At the MS0 level, MgCdZn4Te6 [P3m1] (remark: doubtful: it includes the strain energy of another functional's geometry) shows a heat of formation of -0.52 eV/atom.
According to BLYP, Ag4TiTe4 [I-42m] has a heat of formation of -0.28 eV/atom.
According to rev-vdW-DF2, Zr2TaRu6Zn3 [Cmmm] (remark: doubtful: it includes the strain energy of another functional's geometry) has a heat of formation of -0.30 eV/atom.
At the rVV10 level, TiSnSeTe3 [P3m1] shows a heat of formation of -0.27 eV/atom.
According to r²SCAN+SOC, YRh3Al2 [P6/mmm] has a heat of formation of -0.95 eV/atom.
According to vdW-DF2, Cd2Hg2Se3Te [Pm] has a heat of formation of -0.28 eV/atom.
According to TM, Rb2GaAlO4 [I-4] has a heat of formation of -2.25 eV/atom.
According to MACE-MPA-0 (machine-learned potential), CsGaCdBr6 [P312] has a heat of formation of -1.21 eV/atom.
According to PBEsol, OsPd5 [Cmmm] has a heat of formation of 0.15 eV/atom.
According to SevenNet-0 (machine-learned potential), MoCoPt2 [Cmcm] has a heat of formation of -0.31 eV/atom.
At the r2SCAN level, ZrWAlC [P-3m1] shows a heat of formation of -0.37 eV/atom.
According to r²SCAN-L, Y2SH4 [R-3m] has a heat of formation of -1.17 eV/atom.